| Crystal | System | Functional | Remark | Result |
|---|---|---|---|---|
| bond cleavage in CH3CH* to yield CH3* and CH* on the Si-terminated TiSi(210) slab (bulk cell with b < c < a) | - | rev-vdW-DF2 | not checked against measurements | reaction energy at infinite separation of the adsorbed species 0.56 eV |
| rutile TiO2 with 2 Ga for Ti and 1 O vacancy in 8 formula units | lowest arrangement found, (110) film at +2% biaxial strain, space group P1, the ideal rutile cell's axes a ≤ b | r2SCAN+rVV10 | this method missed its lab check; for one orientation of the dopants; the cell is polar, so this may be a frozen ferroelectric's response; r2SCAN+rVV10 missed a lab check of how strain shifts anatase's soft mode; undoped rutile TiO2 comes out much too soft | a-axis soft-mode frequency 109 cm-1; frequency of the b-polarised soft phonon 87 cm-1; soft-mode wavenumber along c 87 cm-1; relative weight of the soft mode in the phonon part of the permittivity (E ∥ a) 0.17; soft-mode dielectric strength normalised to the sum over all polar phonons (E ∥ b) 0.17; proportion of the ionic dielectric response along c arising from the soft phonon 0.26 |
| amorphous InGaZnO4 | O atom (neighbours Ga at 1.82 Å (which has 4 O), Zn at 2.04 Å (5 O), In at 2.10 Å (5 O)), defect-free, quenched sample 5, 1 eV broadening, energy scale calibrated to ZnO's measured peak | r2SCAN with a full core hole | such values missed their lab check; a learned potential made the glass | O K-edge absorption threshold (taken at a cross-section of 0.25 Mb) 531.85 eV; intensity-weighted mean energy of the O K-edge absorption (528–548 eV) 538.43 eV; O K-edge NEXAFS peak position (1st of 4) 533.5 eV; O K-edge NEXAFS peak energy (2nd peak out of 4) 535.5 eV; photon energy at the 3rd of 4 O K-edge absorption maxima 538.4 eV; O K-edge NEXAFS peak position (4th of 4) 546.4 eV |
| one Ir atom on suspended single-layer 1H-MoS2 with a pair of neighbouring V_S in the upper face | - | RPBE on r2SCAN+rVV10 geometries | the same calculation in r2SCAN+rVV10 missed its lab check; the highest hop lies on one face, not in the crossing | ETS − E_free atom for penetration through the sheet -1.47 eV; ΔETS for passing through the sheet (ref. adatom on pristine sheet) 0.98 eV |
| clean (100) surface of MgO | surface Mg atom (bonded to 5 O, and to O of the adsorbate; level with the adsorbate-free surface's top heavy atom; one of 3 alike) beside intact adsorbed W(CO)6, coverage = 0.71/nm2 | PBEsol ΔSCF on r2SCAN+rVV10 geometries | its lab check passed, but had no case like this | Mg 2p3/2 core-level shift with respect to the substrate line 0.62 eV |
| one Pt atom on free-standing monolayer 1H-MoS2 with one S vacancy in the upper face, at 2% biaxial tension | - | r2SCAN+rVV10 | this method missed its lab check | binding strength at the deepest site, measured from the isolated atom (positive if bound) 6.05 eV; ETS − E_free atom for penetration through the sheet -1.47 eV; lowest-energy-site energy with respect to bulk platinum 0.06 eV; energy of the penetration transition state referenced to bulk Pt 4.64 eV; ΔE at the most stable site, relative to an adatom on the defect-free sheet -2.79 eV; ΔETS for passing through the sheet (ref. adatom on pristine sheet) 1.79 eV |
| the gas-phase reaction Al(N(CH3)2)2(dmap) → Al(CH3N(CH3)CH2CH(CH2)O)(N(CH3)2) + HN(CH3)2 | dmap: 1-dimethylamino-2-propoxide | rev-vdW-DF2//PBE0-D3(BJ) | the same calculation in ωB97M-V missed its lab check on main-group barriers | ΔH‡(298 K), single step 198.9 kJ mol⁻¹ |
| Be-substituted InAs (F-43m, 3.12% Be occupancy on the In site, 5.6×10²⁰ cm⁻³) | periodic doping, neutral charge state, lattice vectors held at pristine r2SCAN+rVV10 values, SOC off | DFT-r2SCAN | the same calculation in HSE06 missed its lab check | blue shift of the absorption edge 0.427 eV; free-hole optical mass m_opt 0.487 m₀; unscreened free-carrier plasma energy 1.25 eV |
| α-quartz SiO2(0001) with 9.7 geminal silanols per nm² | ordered monolayer of the aminosilane C10H17NSi (O-H* + R-SiMe2(NMe2) → O-SiMe2R* + HNMe2, R = phenyl), 2.44 molecules per nm², 2 per cell | rev-vdW-DF2 | this kind of calculation missed its lab check | z_max(molecules) − z_max(uncoated surface), excluding H atoms 5.2 Å |
| gas-phase electron-impact dissociative ionization MnOF2 + e⁻ → O⁺ + MnF2 + 2e⁻ | - | ωB97M-V//ωB97X-D3(BJ) | not checked against measurements; the double hybrid and the other functionals disagree | thermochemical reaction threshold ΔE(0 K) 16.23 eV |
| isolated Ta adatom at the A-type step (square microfacet) of Ru(0001) | - | transition-state theory on RPBE with PBEsol's prefactor | the same calculation in r2SCAN+rVV10 missed its lab check on barriers | terrace site-to-site jump frequency per path at 25 °C 26000 s⁻¹; terrace site-to-site jump frequency per path at 100 °C 1e+06 s⁻¹; terrace site-to-site jump frequency per path at 250 °C 6.5e+07 s⁻¹; terrace site-to-site jump frequency per path at 400 °C 6.5e+08 s⁻¹ |
| gaseous WO(NH2) | name: amidooxotungsten | ωB97M-V//ωB97X-D3(BJ) | a ground state's spin is unsure | W 6s component of the MO hosting the attached electron after geometry relaxation of the anion 64 %; W 5d component of the MO hosting the attached electron after geometry relaxation of the anion 23 %; fraction of the relaxed anion's excess-electron orbital outside the occupied free-atom shells 7 %; root-mean-square radius of the excess electron's orbital at the optimized anion geometry 2.1 Å |
| ZnO | Fe on the Zn site, charge +1, spin 5/2, about C3v symmetry, nucleus: O with 4 Zn at 1.96 to 1.98 Å, 4.95 Å from the atom with the most spin, mean of 9 alike | DFT-HSE06 | - | ¹⁷O Fermi contact term -0.29 MHz; axial component of the ¹⁷O hyperfine tensor, (A∥ − A_iso)/2 -0.17 MHz; electric quadrupole interaction constant eQV_zz/h of O-17 -0.30 MHz; quadrupolar asymmetry parameter ηQ 0.43; local spin population from Voronoi analysis 0.003 electrons; net p-electron spin within the atom's projector augmented-wave sphere 0.002 electrons |
| Si | complex formed by a substitutional Al atom and an interstitial Ni atom, charge 0, spin 1/2, about Cs symmetry, nucleus: Si with 4 Si at 2.34 to 2.36 Å, 4.51 Å from the atom with the most spin, mean of 2 alike | PBEsol on HSE06 geometries | the isotropic part lacks core polarization | Si-29 contact hyperfine constant -10.7 MHz; ²⁹Si dipolar hyperfine coupling T (A∥ = a_iso + 2T) -2.93 MHz |
| Zn-substituted Al3Ta(110) (Al-terminated, one Al → Zn, site depth 4.0 Å) | - | rev-vdW-DF2 | - | Zn height above the topmost atoms of the clean surface -3.96 Å; Zn offset from the lattice site 0.01 Å; distance between Zn and the closest Ta atom 2.72 Å; distance between Zn and the closest Al atom 2.83 Å; q_Bader(Zn) -0.52 e; largest atomic displacement in the host lattice 0.03 Å |
| chlorine-modified Y2O3(111) (bixbyite, bare starting surface, 0.5 substitutions/nm², each replacing one O with 2 Cl) | reaction O(surface) + 2 HCl(g) → 2 Cl(surface) + H2O(g), simulation cell with a 1.94 nm² cross-section parallel to the surface | HSE06//r2SCAN+rVV10 | not checked against measurements | mean ΔE_rxn from zero up to this coverage -3.64 eV |